| crystal | system | theory | remark | hole conductivity effective mass (directional harmonic mean) [m₀] |
|---|---|---|---|---|
| tetragonal perovskite PbVO3 | under biaxial strain of +2.25% in the (001) plane | DFT (r2SCAN) | doubtful | 7.808 |